hexagonal zirconium boride in P6/mmm, #191, on the lattice of TaB2 by r2SCAN → c-axis resistivity scaling figure of merit (ρ0λ) 25.17 10⁻¹⁶ Ω m²
RuCu2Al in P-3m1, on the lattice of AgCu2Al by PBEsol → c-axis resistivity scaling figure of merit (ρ0λ) 10.63 10⁻¹⁶ Ω m²
trigonal Hf2ZrC3 in P-3m1, #164, on the lattice of Hf2TiC3 by PBEsol → c-axis resistivity scaling figure of merit (ρ0λ) 26.38 10⁻¹⁶ Ω m²
tetragonal CaNi2P2 in I4/mmm, #139, on the lattice of YNi2P2 by r2SCAN → c-axis resistivity scaling figure of merit (ρ0λ) 9.970 10⁻¹⁶ Ω m²
hexagonal rhenium diboride by PBEsol → c-axis resistivity scaling figure of merit (ρ0λ) 6.245 10⁻¹⁶ Ω m²
epsilon-tantalum(III) nitride in P-62m, #189, at 6 GPa by r2SCAN → c-axis resistivity scaling figure of merit (ρ0λ) 38.92 10⁻¹⁶ Ω m²
AuCu3-type LaPd3, -1.2% biaxial strain in the (001) plane by r2SCAN → c-axis resistivity scaling figure of merit (ρ0λ) 18.52 10⁻¹⁶ Ω m², strain energy 2.542 meV per atom, average in-plane stress (tensile positive) -1.977 GPa
hexagonal CuAl in P63/mmc, #194, on the lattice of AgAl by PBEsol → c-axis resistivity scaling figure of merit (ρ0λ) 11.35 10⁻¹⁶ Ω m²
tetragonal Zr2Ni in I4/mcm, #140, at 6 GPa by r2SCAN → c-axis resistivity scaling figure of merit (ρ0λ) 14.35 10⁻¹⁶ Ω m²
rhombohedral TaWMoC2 in R3m, #160 by PBEsol → c-axis resistivity scaling figure of merit (ρ0λ) 13.75 10⁻¹⁶ Ω m²
hcp zinc metal in P63/mmc, #194 by r2SCAN → c-axis resistivity scaling figure of merit (ρ0λ) 7.037 10⁻¹⁶ Ω m²
tetragonal ruthenia in P42/mnm, #136, -1.5% biaxial strain in the (001) plane by PBEsol → c-axis resistivity scaling figure of merit (ρ0λ) 11.70 10⁻¹⁶ Ω m², strain energy 6.118 meV per atom, average in-plane stress (tensile positive) -6.718 GPa